Compound & System & Functional & Average distance between the defect B atom and 3 neighboring O atoms [Å] & Average distance between the defect Na atom and 3 neighboring O atoms [Å] \\
\hline
rock-salt magnesium oxide & boron–sodium defect pair (B$_\text{Mg}$–Na$_\text{Mg}$), charge state 0, Cs symmetry & HSE06 at r2SCAN's lattice & 1.402 & 2.165 \\